LDA+U gives VWO4 (#71) a total magnetic moment per atom of 0.00 Bohr magnetons per atom. LDA predicts that Sn6Mn6Sc (#191) has a total magnetic moment per atom of 0.96 Bohr magnetons per atom. PBEsol gives CuAu2Co (#12) (6 GPa) a total magnetic moment per atom of 0.42 Bohr magnetons per atom. PBEsol predicts that L12 AlFe3 has a total magnetic moment per atom of 1.69 Bohr magnetons per atom. In experiments on AlFe3 (Fm-3m), the saturation moment per atom is 1.3 μB.